Relaxed structures from a DFT study of the reaction Al(CH3)3* → Al(CH3)2* + CH3* on Al/Co-terminated CoAl(110) precovered with 6.6 CO per nm²

They can include metastable forms and reference structures, such as a clean host or a free molecule. Learned potentials proposed many of the starting structures, and made any amorphous part.

A slab (Al32C6Co32O6), relaxed in rev-vdW-DF2 with the first 32 atoms held:
76
Lattice="9.8332 0 0 -3.2777 9.2708 0 0 0 22.5" pbc="T T F"
Al 0 0 6
Co 2.458 0 6
Al 4.917 0 6
Co 7.375 0 6
Co -0.819 2.318 6
Al 1.639 2.318 6
Co 4.097 2.318 6
Al 6.555 2.318 6
Al -1.639 4.635 6
Co 0.819 4.635 6
Al 3.278 4.635 6
Co 5.736 4.635 6
Co -2.458 6.953 6
Al 0 6.953 6
Co 2.458 6.953 6
Al 4.917 6.953 6
Co 0.819 1.159 8.007
Al 3.278 1.159 8.007
Co 5.736 1.159 8.007
Al 8.194 1.159 8.007
Al 0 3.477 8.007
Co 2.458 3.477 8.007
Al 4.917 3.477 8.007
Co 7.375 3.477 8.007
Co -0.819 5.794 8.007
Al 1.639 5.794 8.007
Co 4.097 5.794 8.007
Al 6.555 5.794 8.007
Al -1.639 8.112 8.007
Co 0.819 8.112 8.007
Al 3.278 8.112 8.007
Co 5.736 8.112 8.007
Al 0 0 10.007
Co 2.435 0.028 10.009
Al 4.917 0 9.999
Al 1.631 2.323 10.012
Co 4.065 2.33 10.009
Al 6.541 2.298 10.008
Co 9.002 2.317 10.023
Al -1.639 4.635 10.012
Co 0.817 4.646 10.023
Al 3.278 4.636 10.007
Co 5.738 4.625 10.024
Co 2.491 6.941 10.009
Al 4.924 6.948 10.012
Co -2.446 6.954 10.022
Al 0.014 6.973 10.007
Co 4.121 9.244 10.01
Co 5.712 1.128 11.924
Co 0.843 8.144 11.923
Al 8.154 1.134 12.037
Al 4.908 3.436 12.039
Al -0.02 3.494 12.02
Al 1.648 5.836 12.035
Al 6.576 5.776 12.02
Al -1.598 8.138 12.034
Al 3.301 1.14 12.129
Co 0.793 1.177 12.061
Co 7.356 3.449 12.072
Co 2.439 3.489 12.06
Co -0.799 5.824 12.071
Co 4.116 5.783 12.06
Al 3.255 8.132 12.128
Co 5.764 8.094 12.061
C 0.645 1.266 13.801
C 7.254 3.304 13.804
C 2.389 3.521 13.807
C 4.149 5.767 13.808
C -0.685 5.978 13.801
C 5.928 7.992 13.799
O 6.062 7.913 14.947
O 0.525 1.335 14.951
O 7.2 3.229 14.96
O 2.354 3.544 14.964
O 4.172 5.756 14.966
O -0.622 6.058 14.957
